Compound; Symmetry; System; Functional; Remark; Calculated bandgap energy [eV]
tetragonal magnesium mercury cadmium selenide MgHgCd2Se4; I-4; superlattice with a 1 + 1 repeat; M08-SO; -; 3.05
monoclinic copper silver oxide CuAgO3; P2; superlattice with a 2 + 2 repeat; GW (G0W0 from r²SCAN); doubtful: differences from other cells or methods may come from unequal k-meshes, smearings or other settings; 1.02
AsPTe2S4; P1; 1 + 1 superlattice; HSE06; -; 1.61
HfNiGe; P-6m2; -; WC; -; 0.00